At the r²SCAN+D3(BJ) level, a 2D slab of orthorhombic ordered W0.5Mo0.5S0.5Se1.5 (No. 31) (3 layers) (remark: doubtful) shows a CBM depth below vacuum of 3.8 eV.
According to PBE, a sheet of In5GaSe6 has an IP of 5.7 eV.
As measured, CuInS2 (I-42d) has an ionisation energy of 5.05 eV. At the PBE level, the (110) surface plane of roquesite (copper indium disulfide) (3.9 Å film) shows an IP of 5.4 eV.
At the PBE level, a neutral Co vacancy in monoclinic CoC2N2S2 (No. 12) (28-atom cell) shows a total magnetic moment per cell of 1.002 μ_B and a largest atomic spin magnetic moment of 0.446 μ_B.
According to PBEsol, the (100) tetragonal RbZrFeAs2 surface (No. 119) (8.4 Å film) has an E_vac − E_F of 3.5 eV.
At the PBE level, rhombohedral Rb4MoSeS3 (No. 160) shows a mean atomic volume of 35 Å^3/atom.
At the r2SCAN level, a neutral Al-on-In antisite in cubic ordered Al0.75In0.25N (No. 215) (32-atom cell) shows a mean radial shift ⟨Δr⟩ of the defect's first neighbours (negative if inward) of -0.196 angstrom and a maximum host-atom displacement of 0.196 angstrom.
According to PET-MAD-S 1.6 (machine-learned potential), orthorhombic TaWC2 (No. 25) has a mean atomic volume of 11 Å^3/atom.